Computed values

MgTe (F-43m) / r2SCAN / electronic permittivity by r2SCAN 4.97
Cs3GaS3 (C2/m) / r2SCAN / electronic permittivity by r2SCAN 3.51
Cs5SnP3 (C2/m) / r2SCAN / electronic permittivity by r2SCAN 6.02
SrCdO2 (R-3m) / r2SCAN / electronic permittivity by r2SCAN 4.35